First-principles data

[r2SCAN-D4//ωB97X-D3(BJ)] gas-phase abstraction pathway from RuH₂(PF₃)₄ + Cl to RuH(PF₃)₄ + HCl (remark: the same calculation in ωB97M-V missed its lab check on transition metals' reaction enthalpies): molar reaction enthalpy Δ_rH at T = 298 K = -115.1 kJ/mol
[r2SCAN-D4//ωB97X-D3(BJ)] gas-phase ligand exchange between MoHCl₄ and BH₃ to form MoH₂Cl₃ and BH₂Cl (remark: not checked against measurements): molar reaction enthalpy Δ_rH at T = 298 K = -36.9 kJ/mol
[PBE0-D3(BJ)//ωB97X-D3(BJ)] reaction of SnHCl with H₂ to form SnH₂ and HCl in the gas phase: molar reaction enthalpy Δ_rH at T = 298 K = 123.3 kJ/mol
[PW6B95-D3(BJ)//ωB97X-D3(BJ)] the gas-phase ligand exchange RhCl3 + In(CH3)3 → Rh(CH3)Cl2 + In(CH3)2Cl (remark: not checked against measurements; a ground state's spin is unsure): molar reaction enthalpy Δ_rH at T = 298 K = -153.9 kJ/mol
[ωB97M-V//ωB97X-D3(BJ)] gas-phase abstraction Rh(C2H4)2(acac) + F → Rh(CH3C(O)CHC(CH2)O)(C2H4)2 + HF, acac: acetylacetonate (remark: this method missed its lab check on transition metals' reaction enthalpies): molar reaction enthalpy Δ_rH at T = 298 K = -164.8 kJ/mol, Gibbs free energy of reaction at 100 °C and 1 bar = -171.5 kJ/mol, Gibbs free energy of reaction at 200 °C and 1 bar = -173.8 kJ/mol, Gibbs free energy of reaction at 300 °C and 1 bar = -176.2 kJ/mol, Gibbs free energy of reaction at 400 °C and 1 bar = -178.7 kJ/mol
[CCSD(T)//ωB97X-D3(BJ)] reaction of RuCl₄ with HBr to form RuBrCl₃ and HCl in the gas phase (remark: the same calculation in ωB97M-V missed its lab check on transition metals' reaction enthalpies; a ground state's spin is unsure): molar reaction enthalpy Δ_rH at T = 298 K = -23.7 kJ/mol
[PW6B95-D3(BJ)//ωB97X-D3(BJ)] gas-phase reaction MoH2Cp2 + SiH(NH2)3 → MoH3Cp + Si(NH2)3(cyclo[CHCHCHCHCH]), second reactant: a molecular model of a hydride on nitride; surface modeled: silicon nitride (remark: not checked against measurements): molar reaction enthalpy Δ_rH at T = 298 K = 321.5 kJ/mol
[PBE0-D3(BJ)//ωB97X-D3(BJ)] gas-phase ligand exchange between ZrCl₄ and In(CH₃)₃ to form Zr(CH₃)Cl₃ and In(CH₃)₂Cl (remark: not checked against measurements): molar reaction enthalpy Δ_rH at T = 298 K = 21.5 kJ/mol
[CCSD(T)//ωB97X-D3(BJ)] gas-phase ligand exchange between SnCl₄ and GeH₄ to form SnHCl₃ and GeH₃Cl (remark: not checked against measurements): molar reaction enthalpy Δ_rH at T = 298 K = 8.1 kJ/mol
[PBE0-D3(BJ)//ωB97X-D3(BJ)] gas-phase ligand exchange between Nb(CH₃O)₅ and AlCl₃ to form Nb(CH₃O)₄Cl and Al(CH₃O)Cl₂ (remark: not checked against measurements): molar reaction enthalpy Δ_rH at T = 298 K = -21.6 kJ/mol
[PBE0-D3(BJ)//ωB97X-D3(BJ)] protolysis reaction TaI₅(g) + HN(CH₃)₂(g) → Ta(N(CH₃)₂)I4(g) + HI(g) (remark: the same calculation in ωB97M-V missed its lab check on transition metals' reaction enthalpies): molar reaction enthalpy Δ_rH at T = 298 K = -7.2 kJ/mol
[ωB97M-V//ωB97X-D3(BJ)] formation of YCl₂ and SiCl₄ from YCl₃ and SiCl₃ via gas-phase abstraction (remark: this method missed its lab check on transition metals' reaction enthalpies): molar reaction enthalpy Δ_rH at T = 298 K = 52.5 kJ/mol, Gibbs free energy of reaction at 100 °C and 1 bar = 59.3 kJ/mol, Gibbs free energy of reaction at 200 °C and 1 bar = 60.6 kJ/mol, Gibbs free energy of reaction at 300 °C and 1 bar = 61.9 kJ/mol, Gibbs free energy of reaction at 400 °C and 1 bar = 63.0 kJ/mol
[CCSD(T)//ωB97X-D3(BJ)] reaction of WH₃Cl₃ with H₂ to form WH₄Cl₂ and HCl in the gas phase (remark: the same calculation in ωB97M-V missed its lab check on transition metals' reaction enthalpies): molar reaction enthalpy Δ_rH at T = 298 K = 94.6 kJ/mol
[r2SCAN-D4//ωB97X-D3(BJ)] the gas-phase abstraction Co(tmeda)Cl2 + CH3 → Co(CH3N(CH2)CH2CH2N(CH3)CH3)Cl2 + CH4, tmeda: tetramethylethylenediamine (remark: the same calculation in ωB97M-V missed its lab check on transition metals' reaction enthalpies; spin-contaminated): molar reaction enthalpy Δ_rH at T = 298 K = -108.2 kJ/mol
[ωB97M-V//ωB97X-D3(BJ)] reaction of RuOF₃I with HI to form RuOF₂I₂ and HF in the gas phase (remark: this method missed its lab check on transition metals' reaction enthalpies): molar reaction enthalpy Δ_rH at T = 298 K = -74.4 kJ/mol, Gibbs free energy of reaction at 100 °C and 1 bar = -72.2 kJ/mol, Gibbs free energy of reaction at 200 °C and 1 bar = -71.5 kJ/mol, Gibbs free energy of reaction at 300 °C and 1 bar = -70.7 kJ/mol, Gibbs free energy of reaction at 400 °C and 1 bar = -69.9 kJ/mol
[PW6B95-D3(BJ)//ωB97X-D3(BJ)] gas-phase protolysis SiH₂(N(CH₃)₂)(NH₂) + NH₃ → SiH(N(CH₃)₂)(NH₂)₂ + H₂: molar reaction enthalpy Δ_rH at T = 298 K = -59.4 kJ/mol